First-principles data

orthorhombic Mo₃NiPt₂ [Pmma], (001) surface; RPBE (remark: on (001), O next to Mo and Pt, H to Pt); dissociative adsorption barrier of gas-phase H₂O (RPBE): 0.67 eV; RPBE energy of the H₂O dissociation transition state relative to the gas-phase molecule and clean surface: 0.67 eV; DFT-RPBE energy of side-by-side H₂O dissociation products: 0.09 eV
trigonal ZrCu₂P₂ [P3̄m1], (011̄1) surface; RPBE (remark: on (01−11), O next to Zr, H to P and Zr); dissociative adsorption barrier of gas-phase H₂O (RPBE): 0.47 eV; dissociation barrier of adsorbed H₂O (RPBE): 0.90 eV; RPBE energy of the H₂O dissociation transition state relative to the gas-phase molecule and clean surface: 0.47 eV
TiAg2Al5 [Pmma], (001) surface; RPBE (remark: on (001), next to Ag); dissociative adsorption barrier of gas-phase H₂O (RPBE): 1.68 eV; RPBE energy of the H₂O dissociation transition state relative to the gas-phase molecule and clean surface: 1.68 eV; DFT-RPBE energy of side-by-side H₂O dissociation products: 1.35 eV
Pb3Bi24ThTe12Se12S4 [Cm], (001) surface; RPBE (remark: on the S side of (001), O next to Th, H to S); dissociative adsorption barrier of gas-phase H₂O (RPBE): 0.54 eV; dissociation barrier of adsorbed H₂O (RPBE): 0.78 eV; RPBE energy of the H₂O dissociation transition state relative to the gas-phase molecule and clean surface: 0.54 eV; DFT-RPBE energy of side-by-side H₂O dissociation products: 0.29 eV
hexagonal NiAg₆Au₁₇ [P6̄2m], (0001) surface; RPBE (remark: on the NiAg3Au8 side of (0001), O next to Ni, H to Au); dissociative adsorption barrier of gas-phase H₂O (RPBE): 1.25 eV; dissociation barrier of adsorbed H₂O (RPBE): 1.36 eV; RPBE energy of the H₂O dissociation transition state relative to the gas-phase molecule and clean surface: 1.25 eV; DFT-RPBE energy of side-by-side H₂O dissociation products: 1.03 eV
trigonal WPt₃ [P3̄m1], (0001) surface; RPBE (remark: on (0001), next to Pt); dissociative adsorption barrier of gas-phase H₂O (RPBE): 1.38 eV; RPBE energy of the H₂O dissociation transition state relative to the gas-phase molecule and clean surface: 1.38 eV; DFT-RPBE energy of side-by-side H₂O dissociation products: 1.04 eV
monoclinic MoPd₂ [P2/m], (001) surface; RPBE (remark: on (001), nearest to Pd); dissociative adsorption barrier of gas-phase H₂O (RPBE): 1.33 eV; RPBE energy of the H₂O dissociation transition state relative to the gas-phase molecule and clean surface: 1.33 eV; DFT-RPBE energy of side-by-side H₂O dissociation products: 0.87 eV
orthorhombic WNi₅Cu₃ [Pmmn], (001) surface; RPBE (remark: on (001), O next to Cu, H to Cu and Ni); dissociative adsorption barrier of gas-phase H₂O (RPBE): 0.76 eV; dissociation barrier of adsorbed H₂O (RPBE): 0.98 eV; RPBE energy of the H₂O dissociation transition state relative to the gas-phase molecule and clean surface: 0.76 eV; DFT-RPBE energy of side-by-side H₂O dissociation products: -0.06 eV
tetragonal Ta₄Co₃Au₂ [I4/mmm], (001) surface; RPBE (remark: on (001), nearest to Au); dissociative adsorption barrier of gas-phase H₂O (RPBE): 1.67 eV; RPBE energy of the H₂O dissociation transition state relative to the gas-phase molecule and clean surface: 1.67 eV
trigonal Zr₁₄N₁₅ [P3̄m1], (0001) surface; RPBE (remark: on (0001), O next to Zr, H to N and Zr); dissociative adsorption barrier of gas-phase H₂O (RPBE): 0.31 eV; RPBE energy of the H₂O dissociation transition state relative to the gas-phase molecule and clean surface: 0.31 eV